{"compound": "C₁₂H₁₂As₂S₂", "space_group": "P1̄", "system": "at 3 gigapascals", "method": "r2SCAN+D3(BJ)", "hole mass (harmonic mean over directions) [m_e]": 0.962}
{"compound": "AgNa₂Cl", "space_group": "Cmcm", "method": "DFT-LDA", "remark": "doubtful: it relaxed to a cell whose proportions differ from the given one's by over 8%", "energy of formation [eV/atom]": -0.91}
{"compound": "Pd₂SnTe₃Se₃", "space_group": "P3m1", "method": "rev-vdW-DF2", "energy of formation [eV/atom]": -0.28}
{"compound": "W₂NbS₅Te", "space_group": "Cm", "method": "GFN1-xTB (tight binding)", "volume [Å³/atom]": 17.2}